{"formula": "the reaction Si2H6* → SiH3SiH2* + H* on Ru(10-15) precovered with 8.9 O per nm²", "case": "1.35 nm² cell", "xc": "optB88-vdW//rev-vdW-DF2", "remark": "the same calculation in rev-vdW-DF2 missed its lab check on clean surfaces' barriers; the layer rearranges into a higher form than its reference, and a lower one may exist; an adsorbate has partly split; an adsorbed state may be short-lived; the search may have missed a lower arrangement of the layer; the barrier may be too low, as DFT didn't follow the whole path", "activation barrier for the back reaction starting from separately adsorbed products [eV]": 0.99}